Calculated properties

scheelite-type SmAsO4 by DFT (PBEsol) → unit cell dimension a 5.093 Å, unit-cell edge length c 11.31 Å, density ρ 6.550 g/cm^3, ⟨d_NN⟩ 1.835 Å
In2AlGaAsSb3 (Amm2, #38), +5.4% shear strain between [001] and [010] by HSEsol (remark: doubtful: the k-mesh, or the interpolation on it, may be too coarse) → computed E_g 0.16 eV